Computed values

According to r2SCAN meta-GGA, Ba2LaAg5S6 (space group C2/m, No. 12) has a shear modulus μ of 23 GPa and a modulus of elasticity of 60 GPa.
At the r2SCAN+rVV10 level, Nb3Te2 (space group I4/mmm) shows a shear modulus μ of 33 GPa and a modulus of elasticity of 84 GPa.